First-principles data

With WC, we obtain for the (010) facet of ReCoP (No. 62) (7.6 Å film) (remark: doubtful: it includes the strain energy of another functional's geometry) a surface formation energy of 2.54 J m⁻². Calculations on the (100) facet of CaSc₂CO₂ (No. 139) (5.9 Å film) with PBEsol (remark: doubtful: it includes the strain energy of another functional's geometry) yield a surface formation energy of 1.30 J m⁻². With PET-OMat-S (machine-learned potential), we obtain for the (110) surface of FeAl (Pm-3m) (4.0 Å film) a surface formation energy of 1.66 J m⁻². With PET-OMat-S (machine-learned potential), we obtain for the (100) facet of TiIrSi₂ (No. 31) (5.9 Å film) a surface formation energy of 1.33 J m⁻².